DFT results

1. GeHfO₃ in Amm2: PBEsol atomic volume 13.6 Å^3/atom
2. BNO₄ in I4̄: LDA heat of formation -1.13 eV per atom
3. AuBiTe2 in P3m1: MACE-MPA-0 (machine-learned potential) heat of formation -0.03 eV per atom
4. Sc₂Tl in P6₃/mmc: AM05 calculated energy band gap 0.00 eV
5. NaCl-type terbium arsenide, -2.25% isotropic strain within the (001) plane: PBE net magnetic moment μ 2.99 Bohr magnetons per atom
6. TiSnS₄ in I4̄, uniaxial [001] strain of +3%, laterally clamped: HSE03 calculated energy band gap 1.64 eV
7. baddeleyite (zirconia), -3% isotropic strain within the (001) plane: BLYP electron effective mass m* 2.03 m0
8. GaAl4Sb5 in Imm2, -1% uniaxial strain along [010]: PBEsol a-axis lattice constant 4.362 Å, lattice parameter b 21.56 Å, c 6.180 Å, ρ_calc 4.495 g/cm^3, average nearest-neighbour interatomic distance 2.656 Å, shortest bond length from Al to its first coordination sphere 2.662 Å
9. Co4GaGe3 in R3, +2% biaxial strain in the (11-20) plane, other dimensions held: CHGNet 0.3.0 (machine-learned potential) elastic strain energy 9.995 meV per atom, mean biaxial stress (tension positive) 6.074 GPa
10. Mg₂TiSiO₆ in R3, -3.6% [0001] uniaxial strain: PBEsol (remark: doubtful) electron effective mass m* 2.16 m0
11. ordered Hf₀.₇₅Zr₀.₂₅O₂ in Pmm2, uniaxial [001] strain of +1%, laterally clamped: LDA elastic strain energy 1.092 meV per atom, uniaxial normal stress (compression negative) 3.601 GPa
12. Li₄YNbN₄ in P2/m: PBE harmonic average of the effective mass of holes over crystal directions 0.499 m0
13. Sc₂FeNiO₆ in P2₁/c: PBE+U atomic volume 10.4 Å^3/atom
14. Ir5Ni3Ge4 in Pmm2: PBEsol heat of formation -0.11 eV per atom
15. ordered Al₀.₆Ga₀.₄P₀.₆Sb₀.₄ in R3m: SevenNet-l3i5 (machine-learned potential) (remark: without LO-TO splitting) highest phonon wavenumber at q = 0 (without LO–TO splitting) 417 cm^-1
16. Fe₃Si (triiron silicide) in Pm3̄n: TPSS (remark: doubtful) mean density of states in a window of roughly ±0.2 eV centred on EF 0.750 states/eV per atom
17. beta-silicon nitride, -1.5% [0001] uniaxial strain: SevenNet-l3i5 (machine-learned potential) elastic strain energy 3.541 meV per atom, uniaxial normal stress (compression negative) -7.202 GPa
18. ZrTe5, sheet, +2.4% biaxial strain in its plane: LDA vacuum work function 4.83 eV
19. PbSnO2Se in I4mm, on the lattice of PbSnO2S: PBE mean density of states in a window of roughly ±0.2 eV centred on EF 0.430 states/eV per atom
20. RbInTi₂O₆ in I4̄2m, pressurized to 4 GPa: GLLB-SC electron effective mass m* 0.53 m0
21. CaPbHf2O6 in Amm2: MACE-MPA-0 (machine-learned potential) energy difference ΔE with respect to the P4/mmm phase -43.92 meV per atom
22. ordered Cd₀.₂₅Zn₀.₇₅S₀.₇₅Se₀.₂₅ in P3m1: PBEsol stiffness matrix element C13 45.11 GPa, stiffness matrix element C33 134.1 GPa, stiffness matrix element C44 21.62 GPa
23. CsBa₂Br₅ in I4/mcm: PET-OMAD-S (machine-learned potential) stiffness matrix element C44 5.31 GPa, Voigt-Reuss-Hill Poisson ratio ν_VRH 0.244, polycrystalline P-wave velocity 2.314 km/s, polycrystalline transverse sound velocity 1.347 km/s, Debye temperature (elastic) 134.1 K
24. Fe₂CoNi in Pmmm: PET-OMat-S (machine-learned potential) atomic volume 10.4 Å^3/atom